Calculated properties

Within ωB97M-V/C-PCM//B3LYP-D4, the aqueous cleavage of the Si-H bond of Si(SiH3)(OH)2-H (a cluster model of silicon) by acid hydrolysis with H3O⁺ (3 further explicit waters, etchant at 1 mol/L, direct path with no adduct) (remark: this method missed its lab check; probably too high, as the hydronium must stay beside the bond) is found to have a Gibbs energy barrier at 25 °C (largest rise from the reactants or any minimum reached first) of 118.3 kJ/mol and a log10 of the Eyring rate per bond in s⁻¹ (25 °C, 1 mol/L of etchant) of -7.9. A Ga atom (bonded to 5 O; 2.93 Å from the defect) at interstitial H (charge +1; as a hydroxyl; nearest metals In at 2.4 Å, In at 2.4 Å, In at 2.7 Å, Ga at 2.7 Å and Ga at 2.9 Å) in amorphous In-Ga-O with In:Ga = 2:1 was studied in DFT (r2SCAN) (remark: such values missed their lab check; a learned potential made the glass), where its quadrupole coupling C_Q of ⁷¹Ga equals -10.6 MHz and its field-gradient asymmetry η equals 0.30. the gas-phase protolysis SiBr2I2 + HI → SiBrI3 + HBr was studied in transition-state theory with Eckart tunneling on CCSD(T)//ωB97X-D3(BJ) (remark: the same calculation in ωB97M-V missed its lab check on rates; its basis overbinds saddles with such heavy atoms, so the barrier is probably too low), where its log10 of the rate constant in cm³ molecule⁻¹ s⁻¹ (100 °C, high-pressure limit) equals -38.0, its log10 of the rate constant in cm³ molecule⁻¹ s⁻¹ (200 °C, high-pressure limit) equals -32.8, its log10 of the rate constant in cm³ molecule⁻¹ s⁻¹ (300 °C, high-pressure limit) equals -29.4 and its log10 of the rate constant in cm³ molecule⁻¹ s⁻¹ (400 °C, high-pressure limit) equals -27.0. Within harmonic transition-state theory on r2SCAN+rVV10//rev-vdW-DF2, RuCl2(CO)3* + Al* → RuCl(CO)3* + AlCl* on the Al/Ru-terminated RuAl(110) surface (remark: the same calculation in rev-vdW-DF2 missed its lab check on barriers; the slab's lower magnetic state isn't used) is found to have a log10 of the forward rate constant in s⁻¹ (200 °C, per site at unit coverages) of 6.7, a log10 of the forward rate constant in s⁻¹ (300 °C, per site at unit coverages) of 7.8, a log10 of the forward rate constant in s⁻¹ (400 °C, per site at unit coverages) of 8.6 and a log10 of the backward rate constant in s⁻¹ (300 °C, per site at unit coverages) of -2.8.